[ωB97M-V//ωB97X-D3(BJ)] bond cleavage in isolated ZrCl₃(OAc)⁻ giving ZrCl₃⁻ + OAc (remark: not checked against measurements; a ground state's spin is unsure): dissociation energy at 0 K = 5.29 eV
[r²SCAN] Ag solute at the Σ9 (111)/(1̄1̄5)[11̄0] asymmetric tilt GB in fcc Cu, lowest-energy site, one solute atom per 1.00 nm²: shortest Ag-Cu distance from the solute = 2.58 Å, Bader charge of the Ag solute = -0.14 e, Voronoi volume of the Ag solute = 13.6 Å³
[LAK on r²SCAN geometries] heavily doped Ge (Fd-3m) with Sb substituting for 0.781% of the host atoms (3.4×10²⁰ cm⁻³), periodically doped with neutral impurities, r2SCAN cell parameters from before doping, excluding SOC, CB edge read at the L point (remark: not checked against measurements): calculated band gap of the undoped host = 0.754 eV
[transition-state theory on r²SCAN+rVV10] amorphous Al₂O₃ with 7.2 OH per 100 Å² of surface, reaction [C2H5S2]* + MoO2Cl2 → Cl* + [C2H5S2]MoO2Cl at a full inhibitor layer of 1,2-ethanedithiol (bound by ethanedithiol + OH* → C2H5S2* + H2O; 2.7 per nm²), less one molecule per cell,, 1.11 nm² surface unit cell, gas-phase pressure of 10 Pa (remark: not checked against measurements; one patch of a glass that a learned potential made; the slab has a lower form; with estimated vibrations): log10 of the net rate per site in s⁻¹, ignoring competing reactions (250 °C) = 3.9, log10 of the net rate per site in s⁻¹, ignoring competing reactions (400 °C) = 3.0, log10 of the net rate per site in s⁻¹, ignoring competing reactions (550 °C) = 2.2
[transition-state theory on rev-vdW-DF2//r²SCAN+rVV10 (no better than guessing on published processes)] bare Mo(110) surface relative to amorphous SiO₂ with 4.1 OH nm⁻², initial uptake of tricarbonyl(trimethylenemethane)ruthenium after the inhibitor acetylacetone (enol) (100 Pa; a layer with a one-molecule gap in each cell wherever it stays), precursor pressure of 10 Pa (remark: this method missed its lab check on sticking probabilities; first steps on ideal surfaces, not a film's selectivity; one patch of a glass that a learned potential made; the reference surface relaxed to a lower form; the slab has a lower form; this approach missed its lab check on selectivity; uptake on Mo(110) is rough): log10 of the uptake rate on Mo(110) over that on SiO2 (150 °C) = -0.2
[RPBE//r²SCAN+rVV10] TiN(111) terminated by a full O overlayer where the next N plane would sit, with one H per three O, dicarbonyl(methylcyclopentadienyl)(nitrosyl)molybdenum adsorbed, 0.93 nm² periodic slab model (remark: not checked against measurements): molecular adsorption energy (negative if bound) = 0.11 eV
[RPBE//r²SCAN+rVV10] initially bare amorphous HfO₂ slab with 5.0 O/nm² removed and 2 Cl added in place of each, removal of one surface atom as HfCl4(g), in-plane supercell area: 1.20 nm2 (remark: not checked against measurements; a rebuilt layer, which a real surface needn't reach; an upper bound; one patch of a glass that a learned potential made): removal energy (at the easiest site found, with any ligands taken from the surface) = -0.13 eV
[transition-state theory on rev-vdW-DF2//r²SCAN+rVV10] bare Mo(110), MoCl5 adsorbed on a full inhibitor layer of CF3COOH (bound by CF3COOH → C2OF3* + O* + ½ H2; 3.9 per nm²), 1.54 nm² cell, gas at 10 Pa (remark: not checked against measurements; with estimated vibrations): log10 of the equilibrium fractional coverage by the intact molecule, ignoring reactions (400 °C) = -9.7
[r²SCAN + spin-orbit coupling + Boltzmann transport with a constant mean free path] Ba₂PdP₃ (#14), r2SCAN-relaxed structure, a < b < c (remark: the same calculation in r2SCAN missed its lab check; without dispersion, so weakly bound layers or chains may lie too far apart; so anisotropic that a polycrystal's value can lie far from the mean): apparent carrier density from the size of the mean Hall coefficient at 295 K = 5.03 ×10²² cm⁻³, Hall mobility at 295 K per nm of mean free path = 0.248 cm²/(V s)
[rev-vdW-DF2 on r²SCAN+rVV10 geometries] Al₂SiO₅ with an amorphous structure, reaction Si-O + HF → Si-F + H-O of one molecule with one Si-O bond, one scissile bond (1.72 Å, chosen for a low TS), attacked Si center bound to 5 O, leaving-group O to 1 Si and 2 Al at 98° and 132° to the scissile bond (remark: the same calculation in r2SCAN+rVV10 missed its lab check on reaction energies; a learned potential made the glass; the search is unsure in glasses with a metal; the molecule splits at another bond first): reaction energy (from the free gas and the empty glass, negative if favourable) = -0.34 eV
[r²SCAN] glassy In₂O₃, In atom (bonded to 6 O; 2.87 Å from the defect) at interstitial H (charge -1; as a hydroxyl; nearest metals In at 2.9 Å, In at 2.9 Å, In at 2.9 Å, In at 3.0 Å and In at 3.0 Å) (remark: not checked against measurements; a learned potential made the glass; it may ionize in a larger cell; metals trap two of the electrons, and in HSE06 such forms are almost never as stable as charge +1; includes a lasting rearrangement of the glass; without the cell's charged background, about 0.2 eV higher per unit of positive charge; with the core hole its sign may differ): initial-state In 1s binding-energy shift (relative to its element's mean in the defect-free film) = 0.25 eV, initial-state In 1s binding-energy shift (relative to the same atom without the defect) = 0.13 eV
[PBEsol ΔSCF on r²SCAN+rVV10 geometries] bare (1̄11) surface of monoclinic ZrO₂, surface Zr atom (bonded to 7 O, and to O of the adsorbate; 1.5 Å below the adsorbate-free surface's top heavy atom) beside reacted H2O2 (split into HO2 (on Zr) and H (on O)), at a coverage of 0.75/nm² (remark: its lab check passed, but had no case like this; its calibration, in a metal, may not carry over; other products may be lower; less sure for a transition metal in a compound): core-level Zr 3d5/2 binding energy (from the vacuum level of the adsorbate-free surface, calibrated to one measured line) = 186.54 eV
[rev-vdW-DF2] fluorite-type cobalt disilicide: highest phonon frequency, without LO-TO splitting = 386 cm-1, zero-point energy = 0.052 eV/atom, vibrational entropy at 298 K per mole of formula units = 63.6 J/(mol K)
[a collision-limit estimate on r²SCAN-D4//PBE0-D3(BJ)] gas-phase reaction W(PF3)6 → W(PF3)5 + PF3 (remark: not checked against measurements): log10 of an upper bound on the high-pressure rate constant in s⁻¹ (200 °C) = -2.3, log10 of an upper bound on the high-pressure rate constant in s⁻¹ (300 °C) = 1.8, log10 of an upper bound on the high-pressure rate constant in s⁻¹ (400 °C) = 4.6
[HSE06 ΔSCF on r²SCAN geometries] diamond cubic elemental silicon, interstitial Cl (Clᵢ), charge +1, atom: Si with 1 Cl at 2.14 Å and 3 Si at 2.31 to 2.37 Å, 2.1 Å from the defect (remark: such values missed their lab check; one k-point can split like atoms by about 0.3 eV; the frozen core may make Si's shifts 10 to 20% too large): core-level Si 2p binding-energy shift (relative to the perfect crystal) = 1.11 eV
[r²SCAN+rVV10] Ta₂O₅ (amorphous, surface OH: 4.7 nm⁻²), band of the O-H stretch of hydrogen-bonded OH bonded to Ta (one mode per cell), slab model with a cell area of 1.3 nm² (remark: not checked against measurements; one small patch, and a learned potential made the glass): infrared intensity (per cell, field normal to the surface) = 1.1 km/mol
[LAK on r²SCAN geometries] amorphous ternary oxide containing indium and zinc in a mole ratio of 1 to 1, O atom (neighbours In at 2.12 Å (which has 5 O), In at 2.24 Å (6 O), In at 2.26 Å (5 O), In at 2.30 Å (6 O); 6.18 Å from the defect) at an O vacancy holding one H (charge 0; as H on metal; the missing O was bonded to 2 In and 2 Zn; nearest metals In at 2.0 Å, Zn at 2.1 Å, In at 2.2 Å, Zn at 2.3 Å and Zn at 3.0 Å) (remark: a learned potential made the glass; it may ionize in a larger cell; this form is never the stable one in HSE06): net s spin on the atom (in its PAW sphere) = 0.006 electrons, net p spin on the atom (in its PAW sphere) = 0.062 electrons
[r²SCAN+rVV10] β-phase Si₃N₄(0001) with mixed surface termination, 6.0 NH₂ plus 6.0 NH per nm², etch step (*N)HfF3 + HCl(g) → *NH + HfClF3(g) (HCl breaking the last Hf-N back bond; once the site has reacted with 2 HF; Hf in place of the reacting Si atom; the site also has a dative bond to *NH2), in-plane supercell area: 1.50 nm2: length of the new N-H bond in the product = 1.01 Å
[rev-vdW-DF2] molecularly adsorbed cyclohexa-1,3-diene on nickel (111), chd: 1,3-cyclohexadiene: zero-point energy change on adsorption = -0.04 eV, net Bader charge on the adsorbate = -0.24 e, work function change on adsorption (one adsorbate per 0.85 nm²) = -1.17 eV, highest harmonic wavenumber of the adsorbate = 3026 cm-1
[r²SCAN+rVV10] Hf₀.₅Zr₀.₅O₂ in the polar orthorhombic Pca2_1 structure with Y replacing 12.5% and Ti replacing 6.25% of the cations, charge-balanced by vacancies on 3.12% of the O sites, stress-free, Hf₁₃Zr₁₃Y₄Ti₂O₆₂ SQS supercell, one configuration: volume per cation site = 33.78 Å³, mean polar displacement of the anions from their fluorite sites = 0.213 Å
[r²SCAN+rVV10] single Co atom on free-standing monolayer 1H-WSe₂ with a V_WSe3 vacancy complex (one W and three neighbouring Se, cut from the upper face), adsorption from the upper side, relaxed (remark: this method missed its lab check): height above the sheet's mid-plane = 0.24 Å
[r²SCAN+rVV10] a free-standing (100) film of 8 cation layers cut from tetragonal (P42/nmc) Hf0.5Zr0.5O2, indexed on a 3.6 × 3.6 × 5.2 Å cell, Hf and Zr in alternate planes, with 2 × (O replaced by 2 F) on each face per 37 Å² cell (remark: not checked against measurements; it may have no barrier to the lower form; only metastable): change from the bulk in the spacing between cation layers 1 and 2 (counted from the surface, mean of both faces) = -4.7 %, change from the bulk in the spacing between cation layers 2 and 3 (counted from the surface, mean of both faces) = 1.4 %, change from the bulk in the spacing between cation layers 3 and 4 (counted from the surface, mean of both faces) = -1.0 %, change from the bulk in the spacing between cation layers 4 and 5 (counted from the surface, mean of both faces) = 1.0 %
[rev-vdW-DF2] reaction Si3H8* + I* → SiH3SiH2SiH2* + HI* on Sc/Si-terminated ScSi(010) (axes c < a < b) (remark: this method missed its lab check; the program warned about an electronic state; only an estimate, as no saddle converged): activation barrier from the separately adsorbed reactants = 2.58 eV
[HSE06] CaF2 (Fm-3m), O on F's site, in its lowest form at each charge (remark: not checked against measurements): relaxation volume (charge 0) = 2.3 Å³